Q: What does DFT (r2SCAN) give for AlN (P63mc) with Te on 6.25% of the N sites (3.0×10²¹ cm⁻³) (periodic array of neutral dopants, at the undoped r2SCAN lattice, no spin-orbit coupling) (remark: not checked against measurements; the structure may be peculiar to so small a cell)?
A: The theoretical average energy of the next-to-lowest majority-spin dopant-induced band in the gap, from the valence band edge is 0.80 eV, the theoretical bottom of the second majority-spin impurity band from the bottom of the gap, above the valence-band edge is 0.13 eV, the theoretical top edge of the second-lowest spin-majority impurity band in the band gap relative to the valence band maximum is 1.33 eV, the electron occupancy of the next-to-lowest majority-spin impurity band in the gap is 100 %, the share on Te of the second-lowest majority-spin impurity band in the gap is 47 % and the weight of the second-lowest majority-spin in-gap impurity band on the atoms neighboring Te is 11 %.

Task: estimate the LAK on r2SCAN geometries result for ZnO:Mn (P63mc, [Mn] = 1.2×10²¹ cm⁻³, 2.78% of Zn sites) (periodic dopants in charge state q = 0, undoped lattice parameters from r2SCAN, w/o SOC) (remark: not checked against measurements).
Answer: theoretical average energy of the next-to-lowest majority-spin dopant-induced band in the gap, from the valence band edge 0.86 eV, theoretical bottom of the second majority-spin impurity band from the bottom of the gap, above the valence-band edge 0.77 eV, theoretical top edge of the second-lowest spin-majority impurity band in the band gap relative to the valence band maximum 0.95 eV, electron occupancy of the next-to-lowest majority-spin impurity band in the gap 100 %, share on Mn of the second-lowest majority-spin impurity band in the gap 67 % and weight of the second-lowest majority-spin in-gap impurity band on the atoms neighboring Mn 22 %

Q: What does TASK on r2SCAN geometries give for AlN:Se (P63mc, [Se] = 3.0×10²¹ cm⁻³, 6.25% of N sites) (periodic dopants in charge state q = 0, undoped lattice parameters from r2SCAN, w/o SOC) (remark: not checked against measurements; the structure may be peculiar to so small a cell)?
A: The theoretical average energy of the next-to-lowest majority-spin dopant-induced band in the gap, from the valence band edge is 3.22 eV, the theoretical bottom of the second majority-spin impurity band from the bottom of the gap, above the valence-band edge is 2.71 eV, the theoretical top edge of the second-lowest spin-majority impurity band in the band gap relative to the valence band maximum is 3.47 eV, the electron occupancy of the next-to-lowest majority-spin impurity band in the gap is 100 %, the share on Se of the second-lowest majority-spin impurity band in the gap is 1 % and the weight of the second-lowest majority-spin in-gap impurity band on the atoms neighboring Se is 38 %.

Task: estimate the DFT (r2SCAN) result for MgZnO₂, Pmc2₁ phase, with 12.5% of Zn replaced by Sb (2.6 × 10^21 cm^-3) (ordered alloy host, neutral dopants in a periodic supercell, lattice fixed at undoped r2SCAN values, C_s site, without spin-orbit coupling) (remark: not checked against measurements; the host is distorted throughout the cell; another form is close in energy, and other methods may prefer it).
Answer: theoretical average energy of the next-to-lowest majority-spin dopant-induced band in the gap, from the valence band edge 3.03 eV, theoretical bottom of the second majority-spin impurity band from the bottom of the gap, above the valence-band edge 2.78 eV, theoretical top edge of the second-lowest spin-majority impurity band in the band gap relative to the valence band maximum 3.19 eV, electron occupancy of the next-to-lowest majority-spin impurity band in the gap 100 %, share on Sb of the second-lowest majority-spin impurity band in the gap 50 % and weight of the second-lowest majority-spin in-gap impurity band on the atoms neighboring Sb 30 %